Calculated properties

We ran GAM on Ga₂Te₂ClBr (P1̄) (P1̄ ordering, 50% unlike pairs) (remark: doubtful: it includes the strain energy of another functional's geometry) and found that its total energy with respect to the Cm-ordered phase is -0.023 meV/atom.